DFT results

monoclinic Sr₂Ru₃O₁₀ (C2/m) was studied in GGA-PBE, where its net magnetic moment equals 0.00 μB/atom.

Within HSE, hexagonal LaSI (P6₃mc) is found to have a theoretical least direct gap of 3.91 eV.

tetragonal Cs₂HgO₂ (I4/mmm) was studied in HSE, where its net magnetic moment equals 0.00 μB/atom.

Within HSE, NaAg(NO2)2 (Fdd2) is found to have a theoretical least direct gap of 3.94 eV.

tetragonal BaPd₂Bi₂ (P4/nmm) was studied in r2SCAN+rVV10, where its volume equals 26.1 Å³/atom.

Within DD-RSH-CAM with spin-orbit coupling, monoclinic CsAg₃Se₂ (C2/m) is found to have a theoretical band gap of 1.29 eV.

Within r²SCAN, rhombohedral NaZnF₃ (R3) is found to have a net magnetic moment of 0.00 μB/atom.

Within r²SCAN, hexagonal Sc₅NiPb₃ (P6₃/mcm) is found to have a net magnetic moment of 0.00 μB/atom.

hexagonal ThFeCo₃B (P6/mmm) was studied in r²SCAN, where its formation energy equals -0.24 eV/atom.

LiMg2MnO4 (C2/c) was studied in r2SCAN+U, where its net magnetic moment equals 0.50 μB/atom.

Within r²SCAN, orthorhombic W₂CoBeSi₂ (Ama2) is found to have a net magnetic moment of 0.00 μB/atom.

rhombohedral RbTbSe₂ (R-3m) was studied in GGA-PBE, where its formation energy equals -1.75 eV/atom.

When Bi2GeTe4 (R-3m) is measured, the density is 7.512 g/cm³ (trigonal, X-ray density). rhombohedral Bi₂GeTe₄ (R-3m) was studied in vdW-DF3-opt2, where its density equals 7.34 g/cm³ and its energy above competing phases equals 5 meV/atom.

Within r²SCAN, hexagonal Ni₃PtSi₂ (P-62m) (spin-unpolarized) is found to have a formation energy of -0.57 eV/atom.

rhombohedral RuTc(PO₄)₃ (R-3) was studied in r²SCAN, where its net magnetic moment equals 0.00 μB/atom.

Within r2SCAN+rVV10, Cs2Au3TlAs2 (R-3m) is found to have a formation energy of -0.33 eV/atom.

cubic LiBC₄N₄ (P-43m) was studied in r²SCAN, where its formation energy equals -0.03 eV/atom.

Within r²SCAN, tetragonal ScNbO₄ (I4₁md) is found to have a shear modulus of 93 GPa and a Young's modulus of 243 GPa.

Within HSE, Rb2Li2SnO4 (C2/m) is found to have a net magnetic moment of 0.00 μB/atom.

Within r²SCAN, orthorhombic Sc₅NiSi₄ (Cmcm) is found to have a volume of 18.0 Å³/atom.

cubic YNi₃Be (Pm-3m) was studied in r²SCAN, where its net magnetic moment equals 0.09 μB/atom.

Within r2SCAN+rVV10, rhombohedral Na₇Sb₆S₁₃ (R-3) is found to have a net magnetic moment of 0.00 μB/atom.

monoclinic CaV₂O₆ (C2/m) was studied in r2SCAN+U, where its net magnetic moment equals 0.00 μB/atom.

In the lab, SeO2 (P42/mbc) shows a formation enthalpy of -236.1 kJ/mol, or -0.8157 eV/atom (298 K). monoclinic SeO₂ (P2₁/m) was studied in r2SCAN+rVV10, where its formation energy equals -0.64 eV/atom.

triclinic LiMgGaH₆ (P1) was studied in GGA-PBEsol, where its density equals 1.92 g/cm³.

Within HSE, NaY(PO4)F (C2/m) is found to have a theoretical band gap of 7.52 eV.

CrReF6 (P-1) was studied in r2SCAN+U, where its formation energy equals -2.47 eV/atom.

Within r²SCAN, Sr3Ga2Sn2 (Immm) is found to have a volume of 31.0 Å³/atom.

trigonal Li₂PbF₆ (P-31m) was studied in HSE, where its theoretical least direct gap equals 5.65 eV, its density equals 5.40 g/cm³ and its energy above competing phases equals -39 meV/atom.

Within r2SCANh, tetragonal Li₂MnF₆ (P4₂/mnm) is found to have a formation energy of -2.97 eV/atom.

Within r2SCAN+rVV10, monoclinic NaTiCl₄ (P2₁/c) is found to have a density of 2.55 g/cm³, an energy above competing phases of 24 meV/atom and a cohesive energy of 3.90 eV/atom.

Within HSE, LiSr2Be2AlO6 (P-3m1) is found to have a theoretical least direct gap of 5.19 eV.